Computed values

* ZnBa2NAs (space group #11): PBEsol+D3(BJ) (remark: doubtful: it includes the strain energy of another functional's geometry) E_form -0.84 eV per atom
* ZnAuSc2Si2 (space group #187): PBEsol crystallographic density Dx 6.723 g cm⁻³, average distance from each atom to its closest neighbor 2.595 Å, cell parameter a 4.206 Å, lattice parameter c 6.584 Å, Sc-site bond length averaged over the 12 nearest neighbours 2.934 Å
* PdMoGeSi (space group #31): r2SCAN DOS within ~0.2 eV of EF 0.671 states/eV per atom
* V2Sn (space group I4/mmm), at 9 GPa: HSE06 calculated band gap Eg 0.00 eV
* Nb4Au (space group C2/m): HSE06 E_form -0.04 eV per atom
* HfPt2Ge2 (space group #139): mBEEF V/N 16.8 Å³/atom
* RbCsSi2H4 (space group #1): PET-OMAD-S (machine-learned potential) E_form -0.15 eV per atom
* Pb3Se2Te (space group #15): PBEsol0 calculated direct band gap 1.451 eV
* Ca2Zn3SSe4 (space group R3m): LDA+U calculated direct band gap 1.619 eV
* Mn6N (space group #162): MACE-MPA-0 (machine-learned potential) (remark: without LO-TO splitting) ω_max(Γ) 580 cm⁻¹
* Ga2MgSc3 (space group #123): r2SCAN crystallographic density Dx 4.142 g cm⁻³, average distance from each atom to its closest neighbor 2.921 Å, cell parameter a 3.426 Å, lattice parameter c 10.20 Å, Mg-site bond length averaged over the 8 nearest neighbours 3.061 Å
* PtScP (space group #216): WC bulk elastic modulus 139 GPa
* ordered Sc0.5In0.5N (space group #31): PBEsol lowest Γ-point phonon frequency excluding acoustic modes (imaginary reported as negative) 97.46 cm⁻¹, relative permittivity εr (electronic contribution, averaged over directions) 6.959, long-wavelength index of refraction (isotropic average) 2.638
* ordered SiS0.5Se1.5 (space group #8): r2SCAN+D3(BJ) cell parameter a 11.35 Å, b 5.751 Å, lattice parameter c 5.803 Å, crystallographic density Dx 3.308 g cm⁻³, average distance from each atom to its closest neighbor 2.209 Å, β angle of the conventional unit cell 120.5 deg
* MoVF6 (space group #148), +1.5% uniaxial strain along [11-20]: HSE06 largest local spin magnetic moment μ_spin 2.002 μB, E_strained − E_unstrained 0.331 meV per atom, axial stress under uniaxial loading (tensile positive) 0.537 GPa
* Ta4SrBaO12 (space group #10): SOGGA (remark: doubtful) reciprocal of the direction-averaged inverse hole effective mass 1.688 m₀
* CaKAs (space group #129): PET-MAD-S 1.6 (machine-learned potential) (remark: without LO-TO splitting) ω_max(Γ) 230 cm⁻¹
* CuMoNbTi (space group #216), -1% biaxial strain in the (001) plane: PBEsol DOS within ~0.2 eV of EF 0.988 states/eV per atom, mean Fermi velocity ⟨vF⟩ 3.376 10⁵ m/s, E_strained − E_unstrained 1.308 meV per atom, ⟨σ∥⟩ (tension positive) -1.383 GPa
* Al4InP4As (space group #160), +2% uniaxial strain along [1-100]: PBEsol (remark: without LO-TO splitting) ω_max(Γ) 457 cm⁻¹
* Ga3RuCaLi (space group #160), -1.5% biaxial strain in the (0001) plane: r2SCAN (remark: doubtful: two programs disagree under PBEsol) E_strained − E_unstrained 3.713 meV per atom
* Zn5Cd3S6Se2 (space group #156): PBEsol V/N 21.9 Å³/atom
* GaIn4P2Sb3 (space group #160), +0.8% biaxial strain in the (0001) plane: vdW-DF-cx calculated band gap Eg 0.00 eV
* Cd2Ag2Sr3P4 (space group #164): PET-OMat-S (machine-learned potential) G_VRH 32.67 GPa, VRH Young's modulus 81.82 GPa, elastic stiffness constant C11 115.8 GPa, elastic stiffness constant C12 39.20 GPa, elastic stiffness constant C13 29.59 GPa, elastic stiffness constant C33 78.60 GPa
* AlB2P2As (space group #119): SevenNet-l3i5 (machine-learned potential) (remark: without LO-TO splitting) ω_max(Γ) 700 cm⁻¹